formula, symmetry, case, functional, remark, energy of substitution [eV]
BiSb5Te6, "P3m1, no. 156", "Pb_Sb center (site 3 of 5), 1 of 15 replaced", PBE+D3, doubtful: it includes the strain energy of another functional's geometry, -0.34